Relaxed structures from a DFT study of interstitial Cl in Mg3CdTe4 (P-43m)

They can include metastable forms and reference structures, such as a clean host or a free molecule. Learned potentials proposed many of the starting structures, and made any amorphous part.

A periodic cell (Cd6ClMg18Te24, charge +2, net moment 1 μB), relaxed in DD-RSH-CAM:
49
Lattice="6.4584 -6.4584 6.4584 6.4584 -6.4584 -6.4584 6.4584 12.9167 0" pbc="T T T"
Te 11.419 -1.55 -4.688
Te 8.102 1.625 -4.651
Te 11.238 4.624 -4.643
Cl 8.574 -4.404 -4.343
Mg 6.618 -3.113 -3.161
Mg 9.765 6.513 -3.184
Mg 9.794 -6.272 -3.13
Mg 13.005 -3.226 -3.15
Mg 9.787 0.051 -3.121
Mg 13.041 3.163 -3.099
Mg 6.503 3.286 -3.092
Te 10.863 -10.848 -2.035
Te 8.316 11.044 -1.779
Te 8.083 -7.882 -1.681
Te 4.99 -4.787 -1.683
Te 8.216 4.863 -1.572
Te 11.369 -4.749 -1.509
Te 14.63 -1.694 -1.515
Te 8.204 -1.589 -1.536
Te 11.381 1.64 -1.526
Te 4.819 1.734 -1.476
Te 12.736 -11.011 -0.123
Cd 6.495 12.033 -0.056
Mg 3.427 -3.278 0.034
Cd 6.584 0.11 0.012
Mg 9.555 -9.368 0.106
Cd 6.488 -6.367 0.099
Cd 12.957 -6.4 0.12
Mg 16.134 -3.371 0.089
Mg 9.751 -3.193 0.125
Cd 12.958 -0.051 0.065
Mg 9.765 3.233 0.063
Cd 6.579 6.471 0.057
Mg 3.36 3.322 0.235
Te 4.79 -1.426 1.605
Te 14.695 1.612 1.568
Te 8.19 1.657 1.732
Te 11.419 4.785 1.678
Te 8.253 8.124 1.706
Te 11.322 -8.014 1.768
Te 8.097 -4.741 1.756
Te 11.341 -1.624 1.751
Mg 6.547 -2.912 3.115
Mg 12.984 3.054 3.179
Mg 9.643 6.216 3.17
Mg 9.735 -6.323 3.344
Mg 9.763 0.006 3.323
Te 11.364 1.623 4.909
Te 8.148 -1.641 5

A periodic cell (Cd6ClMg18Te24, atomic moments summing to 0.6 μB), relaxed in r2SCAN+rVV10:
49
Lattice="6.4584 -6.4584 6.4584 6.4584 -6.4584 -6.4584 6.4584 12.9167 0" pbc="T T T"
Te 7.773 -4.807 -5.151
Te 11.289 -1.619 -4.839
Te 11.227 4.835 -4.85
Te 8.203 1.636 -4.676
Mg 9.345 -6.467 -3.577
Mg 6.475 -3.284 -3.21
Mg 12.879 3.262 -3.236
Mg 9.678 6.493 -3.245
Mg 12.807 -3.245 -3.122
Mg 9.793 -0.031 -3.131
Cl 10.158 -4.411 -2.77
Te 8.085 -8.037 -1.679
Te 14.585 -1.524 -1.716
Te 4.841 1.652 -1.676
Te 8.072 4.862 -1.653
Te 8.1 -1.631 -1.626
Te 11.31 1.671 -1.579
Te 11.262 8.102 -1.617
Te 12.262 -4.455 -0.642
Mg 9.807 -3.237 -0.088
Mg 16.126 3.245 -0.055
Mg 3.206 -3.168 -0.048
Mg 16.06 -3.187 -0.017
Cd 6.466 0.027 -0.041
Cd 12.947 -0.015 0.012
Mg 3.249 3.179 0.001
Mg 9.626 3.247 0.001
Cd 6.424 6.484 -0.032
Cd 12.899 6.463 -0.005
Cd 13.191 -6.899 0.293
Te 8.112 -4.768 1.536
Te 4.787 -1.561 1.595
Te 14.563 1.666 1.608
Te 11.254 4.837 1.61
Te 8.027 8.178 1.561
Te 11.209 -8.179 1.728
Te 11.213 -1.501 1.68
Te 7.991 1.695 1.655
Mg 6.458 -3.189 3.141
Mg 9.646 6.539 3.1
Mg 9.654 -6.378 3.194
Mg 12.88 -3.153 3.186
Mg 9.639 0.134 3.245
Mg 12.89 3.225 3.187
Te 8.063 -8.065 4.736
Te 4.742 -4.735 4.669
Te 8.177 -1.694 4.756
Te 11.25 1.706 4.842
Cd 12.686 6.376 6.22
